DFT results

TM predicts that a neutral O interstitial in Ti2PtPd (space group Cmmm) (32-atom cell) has a DOS within ~0.4 eV of E_F of 1.036 states/eV per atom.
r2SCAN gives a neutral In-on-Zn antisite defect in Au2Zn2In (space group P4/mbm, tetragonal) (30-atom supercell) a DOS within ~0.4 eV of E_F of 0.302 states/eV per atom.
HISS predicts that SrPd3Au2 (space group P6/mmm, hexagonal) has a DOS within ~0.4 eV of E_F of 0.269 states/eV per atom.
r2SCAN+rVV10+SOC predicts that a substitutional Ta impurity at the W site (site 1 of 3) in NbW3Se6Te2 (space group Pm, monoclinic) (site fraction 1/6) has a DOS within ~0.4 eV of E_F of 0.399 states/eV per atom.
HSE06 gives LaCu2F8 (space group I422, tetragonal) (remark: doubtful: the run may have ended in a false, metastable or unconverged electronic or spin state) a DOS within ~0.4 eV of E_F of 0.239 states/eV per atom, a DOS spin polarization near E_F of 100 % and a maximum site-projected spin moment of 0.511 Bohr magnetons.
PBEsol predicts that Fe5Pt4Ni7 (space group Pmmm, orthorhombic) has a DOS within ~0.4 eV of E_F of 0.903 states/eV per atom, a DOS spin polarization near E_F of -46.08 %, a modulus of rigidity (Hill average) of 109.0 GPa, a VRH Young's modulus of 282.5 GPa, a maximum site-projected spin moment of 3.016 Bohr magnetons and a Poisson's ratio from the Hill-averaged bulk and shear moduli of 0.296.
PBEsol gives a neutral C interstitial in Sc8Te (space group P-62m) (27-atom cell) a DOS within ~0.4 eV of E_F of 1.141 states/eV per atom.
r2SCAN+SOC predicts that Sc7In (space group Fm-3m) (remark: doubtful: the average over energy may be far from the value at the Fermi level itself, and can even change the other way) has a DOS within ~0.4 eV of E_F of 1.392 states/eV per atom.
r2SCAN+SOC predicts that a substitutional Sn impurity at the Zr site (6-fold site) in Zr3AlC2 MAX phase (site fraction 1/18) has a DOS within ~0.4 eV of E_F of 0.277 states/eV per atom.
LDA gives a substitutional As impurity at the Si site (site 2 of 2) in Pt4Ni2GeSi2 (space group Pm, monoclinic) (site fraction 1/8) a DOS within ~0.4 eV of E_F of 0.254 states/eV per atom.
BEEF-vdW predicts that a substitutional Hg impurity at the Zn site (site 3 of 3) in CaZn11 (space group I4_1/amd, tetragonal) (site fraction 1/22) has a DOS within ~0.4 eV of E_F of 0.206 states/eV per atom.
WC gives the (11-20) surface of HfPo (space group P63/mmc) (3.7 Å film) a DOS within ~0.4 eV of E_F of 1.472 states/eV per atom.
SG4 predicts that SrLaAuGe (space group F-43m, cubic) has a DOS within ~0.4 eV of E_F of 0.349 states/eV per atom.
BEEF-vdW gives Ti2Ru3Ir3Al4 (space group Imm2) a DOS within ~0.4 eV of E_F of 0.280 states/eV per atom.
SCAN+rVV10 gives Ti7AgC8 (space group Fmmm, orthorhombic) (near configuration) a DOS within ~0.4 eV of E_F of 0.254 states/eV per atom.
rVV10 predicts that a neutral Pd-site vacancy (10-fold site) in Pd5Sn7 (space group I4mm, tetragonal) (36-atom supercell) has a DOS within ~0.4 eV of E_F of 0.389 states/eV per atom.
HISS gives VCuGa2 (space group P4/mmm, tetragonal) a DOS within ~0.4 eV of E_F of 0.210 states/eV per atom.
PBEsol predicts that a substitutional In impurity at the Al site (site 2 of 4) in NiCu5Al4 (space group P3m1, trigonal) (8.33% In doping) has a DOS within ~0.4 eV of E_F of 0.486 states/eV per atom, a DOS spin polarization near E_F of -9.79 % and a maximum site-projected spin moment of 0.249 Bohr magnetons.
vdW-DF2 predicts that a substitutional Fe impurity at the Ir site in IrGaAl4 (space group Fddd, orthorhombic) (site fraction 1/4) has a DOS within ~0.4 eV of E_F of 0.395 states/eV per atom.
r2SCAN+rVV10 gives rock-salt zirconium nitride a DOS within ~0.4 eV of E_F of 0.313 states/eV per atom.
r2SCAN gives a substitutional Ca impurity at the Nb site in NbRh3 (space group Pm-3m, cubic) (25% Ca doping) a DOS within ~0.4 eV of E_F of 0.783 states/eV per atom.
r2SCAN predicts that SnPtS2Te2 (space group Imm2) has a DOS within ~0.4 eV of E_F of 0.172 states/eV per atom.
PBEsol gives Ca2ZnGa4Al3 (space group P-4m2) a DOS within ~0.4 eV of E_F of 0.235 states/eV per atom.
HSE06 predicts that Fr2TaCl6 (space group Fm-3m, cubic) has a DOS within ~0.4 eV of E_F of 0.833 states/eV per atom.
PBEsol predicts that a substitutional La impurity at the Ti site in AlB2-type titanium diboride (space group P6/mmm, hexagonal) (site fraction 1/8) has a DOS within ~0.4 eV of E_F of 0.176 states/eV per atom.
r2SCAN predicts that a substitutional Hg impurity at the In site in Ce3InC (space group R-3m, rhombohedral) (site fraction 1/7) has a DOS within ~0.4 eV of E_F of 1.224 states/eV per atom, a DOS spin polarization near E_F of 45.04 %, a total magnetization of the cell of 16.3 Bohr magnetons and a maximum site-projected spin moment of 0.716 Bohr magnetons.
HSE12 gives TiRh2Ge (space group I4/mmm) a DOS within ~0.4 eV of E_F of 0.129 states/eV per atom.
PBEsol predicts that a neutral Au-site vacancy (8-fold site) in Au4In2Sb (space group P2_1/m, monoclinic) (28-atom supercell) has a DOS within ~0.4 eV of E_F of 0.404 states/eV per atom.
PBEsol gives a neutral W vacancy in Ta2W2Ru (space group I4/mmm) (25-atom cell) a DOS within ~0.4 eV of E_F of 0.639 states/eV per atom.
r2SCAN+rVV10+SOC gives Y2RuNi (space group P4/mmm) a DOS within ~0.4 eV of E_F of 0.439 states/eV per atom.
PBEsol predicts that the neutral Ca self-interstitial in CaLa4Se5 (space group I4/m, tetragonal) (30-atom supercell) has a DOS within ~0.4 eV of E_F of 0.540 states/eV per atom.
HSE06 predicts that a substitutional Zn impurity at the Ta site in rock-salt tantalum carbide (space group Fm-3m, cubic) (site fraction 1/27) has a DOS within ~0.4 eV of E_F of 0.230 states/eV per atom.